Simulation summary

compound  symmetry  system  functional  γ_surf [J/m^2]
rhombohedral ordered Hg0.2Zn0.8S0.4Te0.6(11-20)  #160  t_film = 4.1 Å  PET-MAD-S 1.6 (machine-learned potential)  0.19